Calculated properties

amorphous Ga-Zn oxide (Ga:Zn = 1:5), O atom (bonded to 4 Zn; 3.57 Å from the defect) at an O vacancy (charge +2; the missing O was bonded to 2 Ga and 1 Zn; nearest metals Ga at 1.9 Å, Zn at 2.2 Å, Zn at 3.3 Å, Zn at 3.5 Å and Zn at 3.5 Å) by r²SCAN (remark: such values missed their lab check; a learned potential made the glass; includes a lasting rearrangement of the glass) => quadrupole coupling C_Q of ¹⁷O 5.04 MHz, field-gradient asymmetry η 0.52
non-crystalline In–Ga–Zn oxide with [In]:[Ga]:[Zn] = 3:1:1, In atom (neighbours O at 2.10, 2.19, 2.21 and 2.24 Å; H at 1.74 Å; nearest metal In at 3.33 Å; 1.74 Å from the defect) at an O vacancy holding two H (charge 0; as two H on metals; the missing O was bonded to 1 In and 2 Ga; nearest metals Ga at 2.0 Å, Ga at 2.2 Å, In at 2.7 Å, In at 3.4 Å and In at 3.6 Å) by LAK ΔSCF on r2SCAN geometries (remark: not checked against measurements; a learned potential made the glass) => core-level In 3d binding-energy shift (relative to its element's mean in the defect-free film) -0.51 eV
non-crystalline In–Ga–Zn oxide with [In]:[Ga]:[Zn] = 1:3:6, O atom (bonded to 1 Ga and 2 Zn; to 1 In, 1 Ga and 2 Zn without the defect; 3.07 Å from the defect) at an O vacancy holding one H (charge +1; as H on metal; the missing O was bonded to 1 In, 1 Ga and 2 Zn; nearest metals Zn at 1.9 Å, Zn at 2.0 Å, Ga at 2.4 Å, In at 2.4 Å and Zn at 2.9 Å) by r²SCAN (remark: such values missed their lab check; a learned potential made the glass) => quadrupole coupling C_Q of ¹⁷O 5.05 MHz, field-gradient asymmetry η 0.31
glassy Ta2O5, reaction Ta-O + H2S → Ta-SH + H-O of one molecule with one Ta-O bond, breaking one 2.01 Å bond, chosen for its low saddle-point energy, between an attacked Ta with 5 O ligands and a leaving O linking 3 Ta at 100° and 141° to the bond by r2SCAN+rVV10 (remark: this method missed its lab check on reaction energies; a learned potential made the glass; the search is unsure in glasses with a metal; the attacked bond doesn't fully break; the product is barely a minimum) => reaction energy (from the free gas and the empty glass, negative if favourable) 0.68 eV
Ru/o-HfO2/Ru stack in short circuit ((111)-oriented Pca2_1 film, (0001)-oriented metal), 6 cation planes thick, hcp Ru strained to fit the film, abrupt single-domain model, polarization counted from cubic fluorite, with 1 O added for each outermost cation at its top interface, at the bottom electrode by RPBE on r2SCAN+rVV10 geometries (remark: the same calculation in r2SCAN+rVV10 missed its lab check; includes any change in the interface's bonding) => change in the electron barrier on polarization switching (pointing away from the electrode minus toward it) -0.13 eV
OH-terminated amorphous Al2O3 (7.2 OH nm⁻²), gain peak (mostly the O-H stretch of hydrogen-bonded OH bonded to two Al) in the infrared difference spectrum (after less before, reacting groups only, field normal to the surface, 20 cm-1 line width) of the step O-H* + HfCl4 → O-HfCl3* + HCl, in-plane cell area of 1.1 nm² by r2SCAN+rVV10 (remark: such values missed their lab check in r2SCAN+rVV10; one small patch, and a learned potential made the glass; other bonds also changed, which the equation doesn't show; the product may have lower forms) => harmonic wavenumber 3485 cm-1
bare (010) β-Ga2O3, O atom (bonded to C, and to Ga of the surface; accepting an H bond from O) of intact adsorbed hexafluoroacetylacetone (enol), areal coverage of 0.73 per square nanometer by PBEsol ΔSCF on r2SCAN+rVV10 geometries (remark: its lab check passed, but had no case like this; the surface is metastable, as it has a lower form; at best metastable, as a reacted form is lower; a bond of the surface opens) => core-level O 1s binding energy (from the vacuum level of the adsorbate-free surface, calibrated to one measured line) 538.40 eV, core-level O 1s binding-energy shift (relative to the substrate's own line) 1.98 eV
GaAs(100)-(2×2), ending in As-S pairs, recoil ejection of S from the surface, S kicked along the outward surface normal, bonded by 2 S-Ga and 1 S-As bonds, 0.35 Å beneath the topmost atom, 1.28 nm² supercell, T = 0 K by r²SCAN (remark: not checked against measurements) => frozen-atom removal energy (to take neutral S far away with every atom frozen) 5.91 eV